1. polar orthorhombic (Pca21) ZrO2 with La on 6.25% of the cation sites and Ta on 6.25% of the cation sites, (001) film at 0% biaxial strain, one quasi-random Zr28La2Ta2O64 cell, single domain, axis 1 the long one and 3 along the polarization as counted from fluorite: r2SCAN (remark: not checked against measurements) piezoelectric charge constant d33,f of a clamped film, perpendicular to the film plane -4.80 pm/V
2. Cp adsorbed on Ni/Si-terminated NiSi(111): r2SCAN+rVV10//rev-vdW-DF2 (remark: the same calculation in rev-vdW-DF2 missed its lab check) ΔE_form (ref. CH₄(g) and H₂(g)) 4.75 eV
3. amorphous In-Ga oxide (In:Ga = 1:2), O atom (bonded to 2 In and 2 Ga at 1.83 to 2.27 Å), defect-free, quenched sample 1: r2SCAN (remark: such values missed their lab check; a learned potential made the glass) ¹⁷O quadrupolar coupling constant C_Q -1.61 MHz, ηQ 0.80
4. silicon (100) surface in the 2×1 reconstruction with one hydrogen atom at each end of every dimer, etch step (*Si)SiBr3 + HBr(g) → *SiH + SiBr4(g) (HBr breaking the last Si-Si back bond; once the site has reacted with 2 HBr), computational cell spanning 1.18 nm² in the surface plane: RPBE//r2SCAN+rVV10 (remark: r2SCAN+rVV10 missed its lab check on barriers; a lower path may exist; may include the relief of strain in an etched pit) Ea,rev (from adsorbed products) 3.67 eV
5. aqueous [VO2(H3SiO4)(OH)]⁻, tetrahedral, singlet, ligand bound by 1 O, protonated at O ×3; ligand, in any protonation state: silicate: ωB97M-V/SMD//B3LYP-D4 with no outer waters V charge in Knizia's intrinsic atomic orbital scheme 1.43 e, IAO charge on the H₃SiO₄ ligand -0.55 e, net charge of the coordinated OH group in the intrinsic atomic orbital basis -0.44 e, IAO charge q(O_oxo), mean per ligand -0.72 e, most positive H atomic charge (IAO) 0.424 e
6. the aqueous conversion of [Ni(C2H6O2)(H2O)4]²⁺ (octahedral, triplet, ligand bound by 2 alcohol OH, protonated at coordinated alcohol O ×2) to [Ni(C2H6O2)(H2O)5]²⁺ (octahedral, triplet, ligand bound by 1 alcohol OH, protonated at alcohol O and coordinated alcohol O), balanced by liquid water; ligand, in any protonation state: ethylene glycol: r2SCAN-D4/SMD//B3LYP-D4 with no outer waters (remark: not checked against measurements) standard Gibbs energy change at 25 °C 6.2 kJ/mol
7. solid Nb(C5H4tBu)2Cl2, molecular crystal structure, sp. gr. P212121, primitive cell containing 4 f.u.: r2SCAN+rVV10//rev-vdW-DF2 (remark: the same calculation in rev-vdW-DF2 missed its lab check on differences between like compounds) E_sub (no ZPE or thermal corrections) 162.0 kJ/mol, enthalpy of sublimation at 298 K, estimated as the static sublimation energy minus 2RT 157.0 kJ/mol
8. HfO₂ with the monoclinic P21/c structure, Sc acceptors on 6.25% of the cation sublattice, O-site vacancies (1.56%) providing charge compensation, coherent with the (111) plane of the polar phase at -1% biaxial strain, in its own most stable orientation, one SQS supercell (Hf₃₀Sc₂O₆₃): PBEsol (remark: not checked against measurements; the monoclinic phase is strongly distorted) shortest pseudocubic lattice parameter 5.038 Å, intermediate pseudo-cubic cell parameter 5.147 Å, longest cell edge in the pseudocubic setting 5.347 Å
9. HCOOH* + Cl* → HCOO* + HCl* step on the (0001) surface of Co: r2SCAN+rVV10//rev-vdW-DF2 (remark: the same calculation in rev-vdW-DF2 missed its lab check) activation energy Ea (reference: reactants adsorbed separately) 1.16 eV
10. NaCl-type MgO with 1 Be substituted for Mg per 16 formula units, monoclinic Cm-phase film, (111) orientation, biaxial strain of -1%: r2SCAN+rVV10 (remark: not checked against measurements) mean magnesium–ligand distance 2.078 Å, min. Mg bond length 2.027 Å, Mg effective coordination number 5.9, greatest distance of any Mg atom from its ideal site 0.08 Å, mean beryllium–ligand distance 1.672 Å, min. Be bond length 1.671 Å
11. the reaction SiH2I2* → SiHI2* + H* on Si-terminated ZrSi2(021) (axes c < a < b): harmonic transition-state theory on optB88-vdW//rev-vdW-DF2 (remark: the same calculation in rev-vdW-DF2 missed its lab check on barriers; no saddle, as the path falls straight to the products; further bonds break past the saddle) log10 of the forward rate constant in s⁻¹ at 200 °C 11.2, log10 of the forward rate constant in s⁻¹ at 300 °C 11.4, log10 of the forward rate constant in s⁻¹ at 400 °C 11.5, log10 of the reverse rate constant in s⁻¹ at 300 °C, per site at unit coverages 1.4, log10 of the reactive sticking probability at 300 °C -0.1
12. non-crystalline SiO₂ with 4.1 surface OH groups per square nanometer, reaction O-H* + Hf(OtBu)4 → O-Hf(OtBu)3* + tBuOH (Hf(OtBu)4 = tetrakis(tert-butoxo)hafnium) at a full inhibitor layer of trimethoxy(propyl)silane (bound by Si(nPr)(OMe)3 + H* → SiC5H13O2* + CH4O; 2.8 per nm²), less one molecule per cell,, cell footprint 1.45 nm²: HSE06-D3(BJ)//r2SCAN+rVV10 (remark: not checked against measurements; one patch of a glass that a learned potential made; the slab has a lower form) transition-state energy relative to the separated reactants 0.86 eV, E(adsorbed products) − E(separated reactants) 0.56 eV, reaction energy to the fully separated products, referenced to the separated reactants 0.56 eV